Computed values

With HSE06 hybrid DFT, we obtain for ordered GeS₀.₅Te₀.₅(0 1 0) surface [P2₁/m, No. 11] (10.0 Å film) an E_vac − E_VBM of 5.2 eV.
Calculations on RhOsSr₂O₆ [R-3, No. 148] with WC (remark: doubtful: it includes the strain energy of another functional's geometry) yield a ΔH_f of -1.8 eV per atom.
Calculations on Ag2In3Bi [Fmm2] with SevenNet-l3i5 (machine-learned potential) yield a softest optical mode frequency at q = 0 (negative if unstable) of 32.90 cm^-1.
With DFT (PBEsol), we obtain for Ni₇Co [P-6m2, No. 187] a mean density of states in a window of roughly ±0.4 eV centred on E_F of 1.494 states/eV per atom, a spin polarisation of the electronic states near the Fermi level of -71.41 % and a maximum spin magnetic moment on a single atom of 1.794 Bohr magnetons.
With DFT (PBEsol), we obtain for Ni₂SrTeO₆ [R3, No. 146] a maximum spin magnetic moment on a single atom of 1.312 Bohr magnetons.
Calculations on Cu₂NiMo(1 1 0) surface [P4mm, No. 99] (5.5 Å film) with DFT (PBEsol) (remark: doubtful) yield a mean density of states in a window of roughly ±0.2 eV centred on E_F of 0.987 states/eV per atom.
Calculations on Ti2WAl [Fm-3m] with r2SCAN meta-GGA (remark: doubtful: the average over energy may be far from the value at the Fermi level itself, and can even change the other way) yield a mean density of states in a window of roughly ±0.2 eV centred on E_F of 0.653 states/eV per atom.
With r2SCAN meta-GGA, we obtain for PtHfSi₂ [Pmn2₁, No. 31] an a of 4.055 Å, a b-axis length of 5.768 Å and a cell length c of 5.258 Å.
Calculations on Hf substituting for U in UReB3 [P63/mmc] (1 in 6) with HSE06 hybrid DFT yield a mean density of states in a window of roughly ±0.4 eV centred on E_F of 0.248 states/eV per atom.
Calculations on neutral interstitial Lu in Lu₂O₂Se [P6₃/mmc, No. 194] (30-atom cell, from the pure elements) with DFT (PBEsol) yield an E_form of 4.8 eV.
With HSE06+D3(BJ), we obtain for 2H-TaSe₂ [P6₃/mmc, No. 194] (remark: doubtful: a reported test of magnetic order or of stability may not show what is said of it) a mean density of states in a window of roughly ±0.4 eV centred on E_F of 0.539 states/eV per atom.
Calculations on a neutral Sr vacancy in Ag₄PdSr [P-6m2, No. 187] (36-atom cell, from the pure elements) with r2SCAN meta-GGA yield an E_form of 3.1 eV.
With r2SCAN+D3(BJ)-ATM+SOC, we obtain for GaLa₆Sb₂(10-10) surface [P-62m, No. 189] (14.7 Å film) a mean density of states in a window of roughly ±0.2 eV centred on E_F of 1.351 states/eV per atom.
Calculations on a neutral Ta vacancy in TaEuO₄ [C2/c, No. 15] (24-atom cell) with HISS yield a cell spin magnetic moment of 19 Bohr magnetons and a maximum spin magnetic moment on a single atom of 5.921 Bohr magnetons.
Calculations on P incorporated on the S sublattice (site 2 of 3) in orthorhombic LaS₂ (1 in 32) with r2SCAN meta-GGA yield a ΔE_sub of 1.1 eV.
With vdW-DF-cx, we obtain for a freestanding sheet of rhombohedral CrCl₃ (1 layer) a magnetic moment of 0.8 μB/atom.
Calculations on Al₂Fe₃Ge(10-10) surface [P6₃/mmc, No. 194] (8.4 Å film) with DFT (PBEsol) yield a magnetic moment of 0.8 μB/atom.
With optB86b-vdW, we obtain for the (101) surface of Nb2Ru3Al [P4/mmm] (11.7 Å film) (remark: doubtful: it includes the strain energy of another functional's geometry) a γ_surf of 3.0 J/m^2.
Calculations on Pt incorporated on the Ni sublattice in Ni₂SiO₄ spinel (1 in 8) with PBEsol+U yield a cell spin magnetic moment of 14 Bohr magnetons and a maximum spin magnetic moment on a single atom of 1.807 Bohr magnetons.
With SOGGA, we obtain for Ga incorporated on the B sublattice in NiRh₂YB [P2/m, No. 10] (1 in 6) (remark: doubtful: it includes the strain energy of another functional's geometry) a ΔE_sub of 2.3 eV.
With vdW-DF2, we obtain for the (100) surface of CoPt8 [I4/mmm] (4.1 Å film) a vacuum work function of 5.6 eV.
With r2SCAN meta-GGA, we obtain for Ga incorporated on the Zn sublattice in Zn₂Ba₂AsSbF₂ [P4mm, No. 99] (1 in 8) an a of 4.388 Å, a cell length c of 9.534 Å, an avg. dopant–NN distance (8 neighbors) of 2.916 Å and a relative change in volume per atom of 0.587 %.
Calculations on PtSn₂TaSe₈ [Pm, No. 6] with HSE06+D3(BJ) (remark: doubtful: it includes the strain energy of another functional's geometry) yield a ΔH_f of -0.5 eV per atom.
Calculations on a neutral Ir vacancy in IrTaSr [P4/nmm, No. 129] (24-atom cell, from the pure elements) with DFT (PBEsol) yield an E_form of 4.0 eV.